DFT results

Calculations on Mg2Sn2GeO8 (C2) with WC yield an E_form of -2.06 eV per atom.